Sr2Pd3AgSb4 (space group P-4m2) | r2SCAN | ωp: 4.10 eV | root mean square (RMS) electron velocity on the Fermi surface: 6.70 ×10⁵ m/s | bulk resistivity × electron mean free path: 20.4 ×10⁻¹⁶ Ω m² | minimum plasma energy ħω_p: 3.41 eV | ωp,max: 4.40 eV | ρ × λ (best axis): 17.6 ×10⁻¹⁶ Ω m²
Pt7InGe2 (space group I4/mmm) | r2SCAN | ωp: 4.34 eV | root mean square (RMS) electron velocity on the Fermi surface: 5.86 ×10⁵ m/s | bulk resistivity × electron mean free path: 16.6 ×10⁻¹⁶ Ω m² | minimum plasma energy ħω_p: 4.12 eV | ωp,max: 4.75 eV | ρ × λ (best axis): 12.7 ×10⁻¹⁶ Ω m²
Al3Gd (space group R-3m) | r2SCAN | ωp: 3.44 eV | root mean square (RMS) electron velocity on the Fermi surface: 5.25 ×10⁵ m/s | bulk resistivity × electron mean free path: 23.2 ×10⁻¹⁶ Ω m² | minimum plasma energy ħω_p: 3.43 eV | ωp,max: 3.46 eV | ρ × λ (best axis): 23.1 ×10⁻¹⁶ Ω m²
Al2IrPdTi2 (space group P-6m2) | r2SCAN | ωp: 3.35 eV | root mean square (RMS) electron velocity on the Fermi surface: 2.87 ×10⁵ m/s | bulk resistivity × electron mean free path: 14.3 ×10⁻¹⁶ Ω m² | minimum plasma energy ħω_p: 3.26 eV | ωp,max: 3.40 eV | ρ × λ (best axis): 12.4 ×10⁻¹⁶ Ω m²
Al3CaCu2 (space group Cmcm) | r2SCAN | ωp: 3.11 eV | root mean square (RMS) electron velocity on the Fermi surface: 6.27 ×10⁵ m/s | bulk resistivity × electron mean free path: 34.2 ×10⁻¹⁶ Ω m² | minimum plasma energy ħω_p: 2.22 eV | ωp,max: 3.62 eV | ρ × λ (best axis): 26.9 ×10⁻¹⁶ Ω m²
C15 CaPd2 (space group Fd-3m) | r2SCAN | ωp: 3.73 eV | root mean square (RMS) electron velocity on the Fermi surface: 4.12 ×10⁵ m/s | bulk resistivity × electron mean free path: 16.2 ×10⁻¹⁶ Ω m²
RhBiP (space group P21/c) | r2SCAN | ωp: 0.67 eV | root mean square (RMS) electron velocity on the Fermi surface: 2.80 ×10⁵ m/s | bulk resistivity × electron mean free path: 330 ×10⁻¹⁶ Ω m² | minimum plasma energy ħω_p: 0.60 eV | ωp,max: 0.75 eV | ρ × λ (best axis): 278 ×10⁻¹⁶ Ω m²
As2Cu3Pd4 (space group P-3m1) | r2SCAN | ωp: 5.30 eV | root mean square (RMS) electron velocity on the Fermi surface: 7.04 ×10⁵ m/s | bulk resistivity × electron mean free path: 12.5 ×10⁻¹⁶ Ω m² | minimum plasma energy ħω_p: 3.36 eV | ωp,max: 6.05 eV | ρ × λ (best axis): 9.69 ×10⁻¹⁶ Ω m²
TaMoCo4 (space group P-3m1) | r2SCAN | ωp: 2.50 eV | root mean square (RMS) electron velocity on the Fermi surface: 1.82 ×10⁵ m/s | bulk resistivity × electron mean free path: 16.3 ×10⁻¹⁶ Ω m² | minimum plasma energy ħω_p: 2.48 eV | ωp,max: 2.50 eV | ρ × λ (best axis): 16.1 ×10⁻¹⁶ Ω m²
Al2Ga3 (space group Fdd2) | r2SCAN | ωp: 9.22 eV | root mean square (RMS) electron velocity on the Fermi surface: 12.6 ×10⁵ m/s | bulk resistivity × electron mean free path: 7.68 ×10⁻¹⁶ Ω m² | minimum plasma energy ħω_p: 9.06 eV | ωp,max: 9.53 eV | ρ × λ (best axis): 7.44 ×10⁻¹⁶ Ω m²
Ni8RhY3 (space group R-3m) | r2SCAN | ωp: 2.87 eV | root mean square (RMS) electron velocity on the Fermi surface: 2.50 ×10⁵ m/s | bulk resistivity × electron mean free path: 16.1 ×10⁻¹⁶ Ω m² | minimum plasma energy ħω_p: 2.54 eV | ωp,max: 3.02 eV | ρ × λ (best axis): 14.9 ×10⁻¹⁶ Ω m²
AsS3Y4 (space group I4/mmm) | r2SCAN | ωp: 5.67 eV | root mean square (RMS) electron velocity on the Fermi surface: 8.37 ×10⁵ m/s | bulk resistivity × electron mean free path: 13.3 ×10⁻¹⁶ Ω m² | minimum plasma energy ħω_p: 5.29 eV | ωp,max: 5.85 eV | ρ × λ (best axis): 12.6 ×10⁻¹⁶ Ω m²
La2Cu3InGa4 (space group P-4m2) | r2SCAN | ωp: 4.63 eV | root mean square (RMS) electron velocity on the Fermi surface: 6.32 ×10⁵ m/s | bulk resistivity × electron mean free path: 15.5 ×10⁻¹⁶ Ω m² | minimum plasma energy ħω_p: 3.66 eV | ωp,max: 5.05 eV | ρ × λ (best axis): 13.0 ×10⁻¹⁶ Ω m²
ScZr4S8 (space group R-3m) | r2SCAN | ωp: 3.52 eV | root mean square (RMS) electron velocity on the Fermi surface: 5.56 ×10⁵ m/s | bulk resistivity × electron mean free path: 23.1 ×10⁻¹⁶ Ω m² | minimum plasma energy ħω_p: 2.50 eV | ωp,max: 3.94 eV | ρ × λ (best axis): 18.5 ×10⁻¹⁶ Ω m²
MgNi8 (space group I4/mmm) | r2SCAN | ωp: 5.11 eV | root mean square (RMS) electron velocity on the Fermi surface: 3.24 ×10⁵ m/s | bulk resistivity × electron mean free path: 8.76 ×10⁻¹⁶ Ω m² | minimum plasma energy ħω_p: 5.00 eV | ωp,max: 5.16 eV | ρ × λ (best axis): 8.67 ×10⁻¹⁶ Ω m²
L12 Pt3Pb (space group Pm-3m) | r2SCAN | ωp: 2.14 eV | root mean square (RMS) electron velocity on the Fermi surface: 3.13 ×10⁵ m/s | bulk resistivity × electron mean free path: 37.1 ×10⁻¹⁶ Ω m²